r²SCAN ΔSCF on r²SCAN+rVV10 geometries predicts that a surface Zn atom (bonded to 5 O; 1.1 Å below the adsorbate-free surface's top heavy atom; one of 2 alike) beside intact adsorbed aniline on hydroxylated wurtzite ZnO(0001), with 5.6 bridging OH per nm² (coverage 0.92 per nm²) (remark: the slab has an unscreened polarization field; a bond of the surface opens) has a core-hole screening contribution to the Zn 2p3/2 BE shift relative to the substrate signal of 0.34 eV.